First-principles data

We ran crystal optics for second-harmonic generation (r2SCAN's bands, shifted to HSE06's gap) on Rb3Nb(O2)4 (I-42m) and found that its birefringence Δn at 1064 nm is 0.000.
When K3Nb(O2)4 (I-42m) is calculated with crystal optics for second-harmonic generation (r2SCAN's bands, shifted to HSE06's gap), the birefringence Δn at 1064 nm is 0.005.